Formula, Space group, Case, Method, Remark, Result
Ta₃FeRu₂, "Cmmm, #65", "gap: HSE06, wavelength: 248, period: 100, width: 30, height: 150", an index that was given by hand, with an index that was given by hand, wire-grid extinction ratio at 248 nm 32.5 dB; wire-grid transmittance at 248 nm 49 %; film's refractive index n at 248 nm 2.27; film's extinction coefficient k at 248 nm 2.86
Ca₃Bi₄, "Cmcm, #63", -, "Meep, on r²SCAN", -, wire-grid extinction ratio at 248 nm 22.6 dB; wire-grid transmittance at 248 nm 46 %
Ca5Sn2As6, Pbam, "gap: G0W0, wavelength: 248, period: 100, width: 30, height: 150", "Meep, on r²SCAN with the gap of G0W0 from r²SCAN", -, wire-grid extinction ratio at 248 nm 35.0 dB; wire-grid transmittance at 248 nm 45 %
Cu₂HgO₄, "I4₁/a, #88", -, "Meep, on r²SCAN with the gap of HSE06", -, wire-grid extinction ratio at 248 nm 19.6 dB; wire-grid transmittance at 248 nm 43 %
SrLaCuGaO₅, "Cc, #9", -, "Meep, on r²SCAN with the gap of HSE06", -, wire-grid extinction ratio at 248 nm 5.0 dB; wire-grid transmittance at 248 nm 68 %
Ag₂HgSe₂, "P2₁/c, #14", -, "Meep, on r²SCAN+rVV10 with the gap of HSE06", -, wire-grid extinction ratio at 248 nm 33.9 dB; wire-grid transmittance at 248 nm 44 %
Li₆UPd₁₂, "R3̄, #148", -, "Meep, on r²SCAN", -, wire-grid extinction ratio at 248 nm 20.2 dB; wire-grid transmittance at 248 nm 46 %
Ca₃Au₇Sn₂Ge₂, "Imm2, #44", -, "Meep, on r²SCAN", -, wire-grid extinction ratio at 248 nm 19.1 dB; wire-grid transmittance at 248 nm 42 %
MgAg₂Sn, "Fm3̄m, #225", -, "Meep, on r²SCAN", -, wire-grid extinction ratio at 248 nm 10.3 dB; wire-grid transmittance at 248 nm 41 %
Li₅Cu₂Ni₃O₁₀, "P1̄, #2", "gap: own, wavelength: 248, period: 100, width: 30, height: 150", "Meep, on r²SCAN", -, wire-grid extinction ratio at 248 nm 11.2 dB; wire-grid transmittance at 248 nm 37 %
TmHgO, P4/nmm, -, "Meep, on r²SCAN", -, wire-grid extinction ratio at 248 nm 15.2 dB; wire-grid transmittance at 248 nm 39 %
Hf₂NbSi₂, "P4/mbm, #127", -, "Meep, on r²SCAN", -, wire-grid extinction ratio at 248 nm 34.8 dB; wire-grid transmittance at 248 nm 44 %
Ca₅Sn₃O, "I4/mcm, #140", -, "Meep, on r²SCAN", -, wire-grid extinction ratio at 248 nm 17.0 dB; wire-grid transmittance at 248 nm 41 %
PbSi₃Te₄, "R3m, #160", "gap: own, wavelength: 248, period: 100, width: 30, height: 150", "Meep, on r²SCAN+rVV10", -, wire-grid extinction ratio at 248 nm 23.0 dB; wire-grid transmittance at 248 nm 47 %
ilmenite-type MnSnO₃, "R3̄, #148", -, "Meep, on r²SCAN with the gap of HSE06", -, wire-grid extinction ratio at 248 nm 6.0 dB; wire-grid transmittance at 248 nm 78 %
Y₂Ir₂Zn, "Immm, #71", -, "Meep, on r²SCAN", -, wire-grid extinction ratio at 248 nm 23.4 dB; wire-grid transmittance at 248 nm 45 %